Computed values

## cubic scandium(III) oxide, Pd substitutional on Sc (Pd_Sc), on the 8a site with 6 O neighbours at a mean 2.12 Å, with the pure elements as reservoirs
HSE06 results
remark: a hybrid suits this metal reservoir poorly; not checked against measurements
ΔH_f (E_F = E_VBM + E_g/2): 8.88 eV
ground-state defect charge for E_F − E_V = E_g/2: -1 e
charge-state +1 formation energy (E_F at the VB maximum): 6.66 eV
charge-state 0 formation energy (E_F at the VB maximum): 9.05 eV
charge-state -1 formation energy (E_F at the VB maximum): 11.74 eV
charge-state -2 formation energy (E_F at the VB maximum): 15.80 eV

## ordered Ga0.25Al0.75P (P-43m), Li interstitial (Li_i), an ordered alloy, with the pure elements as reservoirs
HSE06 results
remark: a lower state may be missing; not checked against measurements
ΔH_f (E_F = E_VBM + E_g/2): -0.50 eV
ground-state defect charge for E_F − E_V = E_g/2: 1 e
charge-state +1 formation energy (E_F at the VB maximum): -1.65 eV

## rhombohedral bismuth triselenide (R-3m), Sb substitutional on Se (Sb_Se), on the 6c site with 3 Bi neighbours at a mean 2.85 Å, with the pure elements as reservoirs
r²SCAN+rVV10 with HSE06 band edges results
remark: not checked against measurements
ΔH_f (E_F = E_VBM + E_g/2): 1.37 eV
ground-state defect charge for E_F − E_V = E_g/2: -1 e

## 1T-HfS2 (P-3m1), Bi on S's site, with the pure elements as reservoirs
rev-vdW-DF2 with HSE06 band edges results
remark: not checked against measurements
ΔH_f (E_F = E_VBM + E_g/2): 3.28 eV
ground-state defect charge for E_F − E_V = E_g/2: 3 e

## ordered AlSb0.75As0.25 (P-43m), B interstitial (B_i), an ordered alloy, with the pure elements as reservoirs
r²SCAN+rVV10 with HSE06 band edges results
remark: a lower state may be missing; not checked against measurements
ΔH_f (E_F = E_VBM + E_g/2): 3.44 eV
ground-state defect charge for E_F − E_V = E_g/2: 1 e

## 2H-molybdenum ditelluride, F substitutional on Te (F_Te), with the pure elements as reservoirs
HSE06 results
remark: not checked against measurements
ΔH_f (E_F = E_VBM + E_g/2): -0.83 eV
ground-state defect charge for E_F − E_V = E_g/2: 0.00 e
charge-state +1 formation energy (E_F at the VB maximum): -1.34 eV
charge-state 0 formation energy (E_F at the VB maximum): -0.83 eV

## α-niobium dioxide, F substitutional on O (F_O), on the 16f site with 3 Nb neighbours at a mean 2.08 Å, with the pure elements as reservoirs
r²SCAN with HSE06 band edges results
remark: a lower state may be missing; not checked against measurements
ΔH_f (E_F = E_VBM + E_g/2): -0.17 eV
ground-state defect charge for E_F − E_V = E_g/2: 1 e

## GaAlSb2 (P-4m2), interstitial Ar, an ordered alloy, with the pure elements as reservoirs
rev-vdW-DF2 with HSE06 band edges results
remark: a lower state may be missing; not checked against measurements
ΔH_f (E_F = E_VBM + E_g/2): 2.93 eV
ground-state defect charge for E_F − E_V = E_g/2: 0.00 e

## C-type dysprosium(III) oxide, Ta substitutional on Dy (Ta_Dy), on the 24d site with 6 O neighbours at a mean 2.28 Å, with the pure elements as reservoirs
rev-vdW-DF2 with HSE06 band edges results
remark: the guest's 4f shell is frozen; not checked against measurements
ΔH_f (E_F = E_VBM + E_g/2): 0.89 eV

## stibnite antimony(III) sulfide (Pnma), Ge substitutional on Sb (Ge_Sb), on the 4c site with 5 S neighbours at a mean 2.70 Å, with the pure elements as reservoirs
HSE06 results
remark: not checked against measurements
ΔH_f (E_F = E_VBM + E_g/2): 0.23 eV
ground-state defect charge for E_F − E_V = E_g/2: -1 e
charge-state +1 formation energy (E_F at the VB maximum): -0.30 eV
charge-state -1 formation energy (E_F at the VB maximum): 1.15 eV

## ordered In0.25Al0.75As (P-43m), Cl interstitial (Cl_i), an ordered alloy, with the pure elements as reservoirs
rev-vdW-DF2 with HSE06 band edges results
remark: a lower state may be missing; not checked against measurements
ΔH_f (E_F = E_VBM + E_g/2): 0.97 eV
ground-state defect charge for E_F − E_V = E_g/2: -1 e